DFT results

formula	space group	case	functional	net magnetic moment [μB/atom]
tetragonal MnFePdNi5	P4/mmm	(001) plane strained biaxially by -0.75%	PBEsol	1.19
orthorhombic TaRuAlCo	Pmmm	constrained to the TaRuIrCo lattice	r2SCAN	0.11